First-principles data

1. reaction SiCl2OCH(CH2N(CH3)2)(CH3)* → dmap* + SiCl2* on Ni/Si-terminated NiSi(010) (axes b < a < c), dmap: 1-dimethylamino-2-propoxide: rev-vdW-DF2 (remark: not checked against measurements; the surface itself rearranges) energy of reaction with all species adsorbed separately -0.24 eV
2. the second transition state in the aqueous cleavage of the Ge-O bond of GeCl2(OH)-OGeH3 (a cluster model of GeO2) by H2O2 (keeping its O-O bond), 3 further explicit waters, etchant at 1 mol/L, associative path; at this point: H transfer: B3LYP-D4/C-PCM r(Ge–O_leaving) 1.881 Å, magnitude of the imaginary vibrational frequency 561 cm-1
3. pristine (0001) facet of α-phase Al2O3, F atom (bonded to C, and to Al of the surface) of intact adsorbed hexafluorobutadiene, adsorption density 0.73 nm⁻²: r2SCAN on r2SCAN+rVV10 geometries ground-state q_Bader(F) -0.69 e, Bader atomic charge q(F) in the core-hole final state, hole charge counted 0.00 e, core-hole-induced increase in the adsorbate's Bader electron count (overestimates CT) 0.19
4. a-InGaZnO4 obtained at a quenching rate of 270 K ps⁻¹, Zn atom (bonded to 5 O at 1.88 to 2.24 Å), undefected host, quenched structure no. 1: LAK on r2SCAN geometries (remark: such values missed their lab check; a learned potential made the glass) ⁶⁷Zn quadrupolar coupling constant C_Q -23.5 MHz
5. bare Ru(0001) slab, tricarbonyl(trimethylenemethane)ruthenium adsorbed on a full inhibitor layer of isopropanol (bound by iPrOH → C3H7O* + ½ H2; 3.8 per nm²), 10 Pa gas pressure, 1.57 nm² cell: transition-state theory on r2SCAN+rVV10 (remark: not checked against measurements; it binds more strongly between the inhibitors; with estimated vibrations) common logarithm of the fraction of sites occupied by the intact molecule at equilibrium at 250 °C, disregarding reactions -9.7
6. Si0.5Ge0.5(100)-(2×1) slab whose dimer atoms each carry one Cl, surface Cl atom (bonded to Si; 0.1 Å below the surface's top heavy atom; one of 4 alike): HSE06 ΔSCF on r2SCAN+rVV10 geometries (remark: one random arrangement of the alloy) EB(Cl 2p3/2) (E_vac = 0, calibrated to one experimental line) 204.76 eV
7. gas-phase dissociative ionization e⁻ + GeEtCl2 → GeEtCl + Cl⁺ + 2 e⁻: ωB97M-V//ωB97X-D3(BJ) (remark: not checked against measurements) thermodynamic threshold energy at 0 K 15.63 eV
8. amorphous Si3N4 with surface densities of 4.3 NH2 and 4.3 NH per nm², reaction Ru(PhEt)(Et-chd) → Ru(PhEt)* + Et-chd (Ru(PhEt)(Et-chd) = (1-ethyl-1,4-cyclohexadiene)(ethylbenzene)ruthenium), 10 Pa gas pressure, 1.16 nm² cell: transition-state theory on HSE06-D3(BJ)//r2SCAN+rVV10 (remark: r2SCAN+rVV10 missed its lab check on sticking probabilities; a lower path may exist; an approximate top, which may be no true saddle; crowded by its periodic images; its edge-sharing tetrahedra may be unusually reactive; one patch of a glass that a learned potential made; the slab has a lower form) Arrhenius Ea of the reaction from the adsorbed state at 250 °C 1.97 eV, log10(k/s⁻¹) from the adsorbed state at 250 °C -3.9